| Formula | Space group | Case | Theory | Remark | Result |
|---|---|---|---|---|---|
| ordered Cu₃Ta₀.₅Nb₀.₅Se₄ | #216 | Nb monovacancy (V_Nb) | hybrid DFT (HSE06) | further charges may be stable | transition level above valence band (0/-1) 0.87 eV; transition level below conduction band (0/-1) 1.43 eV; transition level above valence band (-1/-2) 1.60 eV; transition level below conduction band (-1/-2) 0.70 eV |
| high-pressure clinoenstatite (MgSiO₃) | - | Cl replacing O (Cl_O), at (0.12, 0.27, 0.13), Wyckoff 8f | hybrid DFT (HSE06) | - | transition level above valence band (+1/-1) 5.48 eV; transition level below conduction band (+1/-1) 1.15 eV |
| bixbyite In₂O₃ | #206 | In monovacancy (V_In) | hybrid DFT (HSE06) | - | transition level above valence band (0/-3) 2.08 eV; transition level below conduction band (0/-3) 0.52 eV |
| CaCuSb | #194 | Cu monovacancy (V_Cu) | hybrid DFT (HSE06) | - | transition level above valence band (0/-1) 0.00 eV; transition level below conduction band (0/-1) 0.29 eV |